DFT results

r²SCAN+rVV10 run on Na2InUTe4 (P2/m) finished: nearest neighbours (In–Te) = 3.03 Å, nearest neighbours (U–Te) = 3.10 Å, nearest neighbours (Na–Te) = 3.18 Å
r²SCAN+rVV10 run on monoclinic InNF (C2/m) (remark: elastically unstable) finished: elastic constant (C44) = -2.9 GPa, elastic constant (C55) = 2.5 GPa, elastic constant (C66) = 1.4 GPa, elastic constant (C15) = -0.7 GPa, elastic constant (C25) = 0.1 GPa, elastic constant (C35) = -0.2 GPa